Within PBEsol, Al10MoNb (space group P312) is found to have a calculated band gap E_g of 0.0 eV.

Within PBEsol, Ga2Cd3MgCa6 (space group I4mm) is found to have an elastic stiffness constant C33 of 51.17 GPa, an elastic stiffness constant C44 of 36.48 GPa, a Poisson's ratio (Hill) of 0.221, a polycrystalline longitudinal elastic wave velocity v_l of 4.171 km s⁻¹, an isotropic aggregate V_S of 2.497 km s⁻¹ and an elastic-constant Debye temperature T_D of 277.2 K.

Mg3Ba2Si (space group R-3m) was studied in mBEEF, where its average volume per atom equals 29 A^3/atom.

Zn3Rh2La (space group P6/mmm) was studied in r2SCAN, where its average volume per atom equals 17 A^3/atom.